* AuGeK$_3$Si$_3$ (space group Pmn2$_1$): PET-MAD-S 1.6 (machine-learned potential) B$_0$ 24 GPa
* iridium palladium nickel germanide IrPd₂NiGe₂ (space group P2₁/m): PBE B$_0$ 163 GPa
* Cu$_3$Ni$_2$ (space group C2/m): MEAM (force field) B$_0$ 161 GPa
* CrO$_4$Re (space group P-43m): PBEsol B$_0$ 85 GPa
* Ba4SiGe3O12 (space group P1): rigid-ion Morse (force field) B$_0$ 35 GPa
* C$_3$GeSi$_3$Sn (space group Cm): PET-OMat-S (machine-learned potential) B$_0$ 136 GPa
* Ta2WMo (space group C2/m): MACE-MPA-0 (machine-learned potential) B$_0$ 277 GPa
* ordered In$_{0.75}$Al$_{0.125}$Ga$_{0.125}$N (space group Cm): GFN1-xTB (tight binding) B$_0$ 81 GPa
* GaIn$_2$O$_6$Sc (space group R3): SevenNet-0 (machine-learned potential) B$_0$ 163 GPa
* Br$_2$Cl$_3$Cs$_3$IRb$_3$ (space group Cmm2): PET-OMAD-S (machine-learned potential) B$_0$ 16 GPa
* PdPtGe (space group Pm): MACE-MPA-0 (machine-learned potential) B$_0$ 174 GPa
* Ba4ZrSnHf2O12 (space group I4/mmm): PBE B$_0$ 151 GPa
* GaAlSb2 (space group Cm): MACE-MPA-0 (machine-learned potential) B$_0$ 51 GPa
* ordered AuAl$_{1.25}$Ga$_{0.75}$ (space group P-43m): MACE-MPA-0 (machine-learned potential) B$_0$ 91 GPa
* CHfN$_2$Ti$_2$ (space group P-3m1): PBEsol B$_0$ 267 GPa
* CdSe$_3$Te$_3$Zn$_5$ (space group Cm): Stillinger-Weber (force field) B$_0$ 66 GPa